Calculated properties

Formula & Symmetry & System & Theory & Surface energy averaged over both terminations [J/m2] & Average isotropic surface stress (positive = tensile) [N/m] \\
\hline
Pd$_{3}$Bi$_{2}$S$_{2}$ & I2$_{1}$3 & (211) face, Pd termination above S and, on the other side, S termination above Bi & r²SCAN & 0.66 & 0.3 \\
Mg$_{2}$Ir$_{5}$GaB$_{2}$ & P4/mbm & (210) face, Mg termination above IrGa (out of Ir$_{3}$Ga) and Mg and, on the other side, Mg termination above 2 Ir (out of Ir$_{3}$Ga) and Mg & r²SCAN & 2.18 & 2.5 \\